Calculated properties

Crystal & Case & Theory & Remark & Result \\
\hline
bare β-Si$_3$N$_4$ (10$\bar{1}$0) surface & surface Si atom (bonded to 3 N, and to Cl of the adsorbate; 0.4 Å above the adsorbate-free surface's top heavy atom; Si-N 1.68 to 1.76 Å, Si-adsorbate Cl 2.05 Å) beside reacted SiCl4 (split into Cl2Si (on N) and 2 × Cl (on Si)), surface coverage 0.76 nm⁻² & r2SCAN ΔSCF on r2SCAN+rVV10 geometries & its lab check passed, but had no case like this; other products may be lower & Si 2p3/2 core-level binding energy (CLBE, from the surface's pre-adsorption vacuum level, aligned to one measured peak) 108.30 eV; binding energy offset of the silicon 2p3/2 photoemission peak from the substrate's own peak 0.91 eV; Si 2p3/2 BE shift from the substrate line (initial-state part only) 0.84 eV; final-state contribution to the Si 2p3/2 core-level shift relative to the substrate peak 0.07 eV \\
clean Si(100)-p(2×2) with buckled dimers & Si atom (in C4H12NSi; bonded to 2 H and N, and to Si of the surface) of reacted SiH2(NEt2)2 (split into C4H12NSi (on Si) and C4H10N (on Si)), surface coverage 0.42 nm⁻² & HSE06 ΔSCF on r2SCAN+rVV10 geometries & its lab check passed, but had no case like this; other products may be lower & Si 2p3/2 core-level binding energy (CLBE, from the surface's pre-adsorption vacuum level, aligned to one measured peak) 106.20 eV; binding energy offset of the silicon 2p3/2 photoemission peak from the substrate's own peak 1.90 eV \\